r²SCAN predicts that an O atom (bonded to 1 In and 2 Ga; 2.71 Å from the defect) at interstitial H (charge -1; as H on metal; nearest metals In at 2.1 Å, In at 2.1 Å, Zn at 2.7 Å, Ga at 2.7 Å and In at 2.7 Å) in InGaZnO4 (amorphous) (remark: such values missed their lab check; a learned potential made the glass; usually not the lowest form at this charge) has a C_Q (e²qQ/h) of ¹⁷O of 4.93 MHz and a quadrupolar asymmetry parameter ηQ of 0.39.